Computed values

| compound | symmetry | theory | remark | maximum zone-center phonon frequency (no LO-TO splitting) [cm⁻¹] |
|---|---|---|---|---|
| tetragonal LiAgSO4 | No. 82 | GGA-PBEsol | without LO-TO splitting | 1042 |
| YFeAl4 | Pmma | PET-OMat-S (machine-learned potential) | without LO-TO splitting | 455 |
| trigonal TiNb3C2As2 | No. 156 | GGA-PBEsol | without LO-TO splitting | 631 |
| orthorhombic lanthanum palladium germanide La3PdGe3 | No. 44 | GGA-PBEsol | without LO-TO splitting | 235 |
| Co4Pt | I4/m | MEAM (force field) | without LO-TO splitting | 248 |
| tetragonal potassium iron arsenide KFeAs | No. 129 | GGA-PBEsol | without LO-TO splitting | 317 |
| tetragonal intermetallic HfTaNb | No. 107 | PET-MAD-S 1.6 (machine-learned potential) | without LO-TO splitting | 174 |
| tetragonal calcium iridium nickel phosphide CaIrNiP2 | No. 119 | GGA-PBEsol | without LO-TO splitting | 381 |
| orthorhombic intermetallic Mg8Pd2Sn3 | No. 65 | GGA-PBEsol | without LO-TO splitting | 317 |
| monoclinic intermetallic Mg3Y4Ru2 | No. 10 | SevenNet-0 (machine-learned potential) | without LO-TO splitting | 237 |
| CaInN | P4/nmm | PET-OMat-S (machine-learned potential) | without LO-TO splitting | 626 |
| trigonal lanthanum thallium iodide LaTlI | No. 164 | SevenNet-0+D3(BJ) (machine-learned potential) | without LO-TO splitting | 115 |
| PdNi4 | I4/mmm | MEAM (force field) | without LO-TO splitting | 295 |
| tetragonal intermetallic MoMn2Ga | No. 123 | SevenNet-0 (machine-learned potential) | without LO-TO splitting | 258 |
| trigonal cesium lithium mercury fluoride CsLiHgF6 | No. 149 | PET-MAD-S 1.6 (machine-learned potential) | without LO-TO splitting | 463 |
| orthorhombic intermetallic NiSn2 | No. 62 | GGA-PBEsol | without LO-TO splitting | 227 |
| tetragonal intermetallic SrMg4 | No. 87 | PET-OMAD-S (machine-learned potential) | without LO-TO splitting | 273 |
| monoclinic Sc3SiTe2 | No. 12 | PET-OMat-S (machine-learned potential) | without LO-TO splitting | 315 |
| monoclinic Cd5S2Se2Te | No. 8 | GGA-PBEsol | without LO-TO splitting | 273 |
| InGaBi2 | C2/m | GGA-PBEsol | without LO-TO splitting | 165 |
| tetragonal intermetallic Zr5Rh4Cu | No. 123 | PET-OMAD-S (machine-learned potential) | without LO-TO splitting | 223 |
| Hf2Sn | I4/mmm | PET-OMAD-S (machine-learned potential) | without LO-TO splitting | 154 |
| tetragonal rubidium cadmium tin telluride Rb2CdSnTe4 | No. 121 | PET-OMAD-S (machine-learned potential) | without LO-TO splitting | 188 |
| trigonal intermetallic Co4PdNi | No. 156 | PET-OMat-S (machine-learned potential) | without LO-TO splitting | 281 |
| monoclinic Sr2Bi2O2Te3 | No. 12 | MACE-MPA-0 (machine-learned potential) | without LO-TO splitting | 520 |
| orthorhombic Ca2GeP2 | No. 36 | MACE-MPA-0 (machine-learned potential) | without LO-TO splitting | 279 |
| Ba2Bi2S5 | C2/m | MACE-MPA-0 (machine-learned potential) | without LO-TO splitting | 252 |
| tetragonal intermetallic Ag7Cu3 | No. 123 | EAM (force field) | without LO-TO splitting | 232 |
| trigonal RbGeVCl6 | No. 149 | r²SCAN | without LO-TO splitting | 305 |
| MgRh2Zn3 | P21/m | SevenNet-0 (machine-learned potential) | without LO-TO splitting | 291 |
| tetragonal intermetallic TaCo4Al3 | No. 139 | GGA-PBEsol | without LO-TO splitting | 380 |
| monoclinic Bi2SO6 | No. 15 | MACE-MPA-0 (machine-learned potential) | without LO-TO splitting | 1047 |